When a N–C defect pair (N(O)–C(O)) in HfZrO4 (HZO) (No. 7) (C1-symmetry defect of charge +1 at a 4-fold coordinated oxygen site, polar orthorhombic structure with alternating (001) layers of hafnium and zirconium) is calculated with PBEsol at r²SCAN's lattice, the C–N bond length at the defect is 1.318 angstrom.

When a C atom (in C10H24N3W; bonded to N and 3 C; one of 2 alike) of reacted W(NtBu)2(NMe2)2 (split into C10H24N3W (on Ru) and C2H6N (on Ru)) on bare Ru(0001) (coverage 0.63 per nm²) is calculated with r²SCAN+rVV10 (remark: other products may be lower), the C-N bond distance is 1.47 angstrom, the shortest C–C bond length is 1.52 angstrom, the largest bond length d(C–C) is 1.53 angstrom and the z coordinate relative to the highest non-hydrogen atom of the slab without adsorbate is 3.2 angstrom.

When a C atom (bonded to N and 2 C; one of 2 alike) of intact adsorbed benzotriazole on Al2O3 (amorphous, 7.2 surface OH per nm²) (surface coverage 0.90 nm⁻²) is calculated with r²SCAN+rVV10 (remark: one small patch, and a learned potential made the glass; the surface is metastable, as it has a lower form), the C-N bond distance is 1.37 angstrom, the shortest C–C bond length is 1.40 angstrom, the largest bond length d(C–C) is 1.41 angstrom and the z coordinate relative to the highest non-hydrogen atom of the slab without adsorbate is 1.0 angstrom.

We ran RPBE at r²SCAN's lattice on C on B's site next to C on B's site in BN (F-43m) (charge +1, Cs symmetry) and found that its d_min(C–N) at the defect is 1.428 angstrom and its average C–N bond length (3 bonds) for the defect C atom farther from its nearest N is 1.457 angstrom.

When C on Si's site next to Mg on Si's site in beta-Si3N4 (P63/m) (charge -1, C1 symmetry) is calculated with HSE06 at r²SCAN's lattice (remark: further local modes may be missing), the d_min(C–N) at the defect is 1.315 angstrom.